Computed values

HSE06 on r2SCAN geometries gives an O atom (bonded to 1 In, 1 Ga and 2 Zn at 1.98 to 2.22 Å) in melt-quenched amorphous InGaZnO4 (quench rate 3 K/ps) (pristine, quenched model 7) (remark: such values missed their lab check; a learned potential made the glass) a nuclear quadrupole coupling constant C_Q of ¹⁷O of 2.43 MHz.